Simulation summary

Formula; System; Functional; Remark; Elastic constant C11 [GPa]; Elastic constant C22 [GPa]; Elastic constant C33 [GPa]; Elastic constant C23 [GPa]; Elastic constant C13 [GPa]; Elastic constant C12 [GPa]
Pca2₁ HfO2 with Sc on 6.25% and V on 6.25% of the cation sites; no applied stress, random alloy modelled by one Hf28Sc2V2O64 SQS, single-domain, axis convention: 1 the longest axis, 3 parallel to P on the fluorite-referenced branch; r2SCAN; not checked against measurements; 254; 372; 379; 120; 67; 95
Pca2₁ HfO2 with Y on 6.25% and W on 3.12% of the cation sites; no applied stress, random alloy modelled by one Hf29Y2WO64 SQS, single-domain, axis convention: 1 the longest axis, 3 parallel to P on the fluorite-referenced branch; r2SCAN; not checked against measurements; 356; 398; 394; 128; 104; 135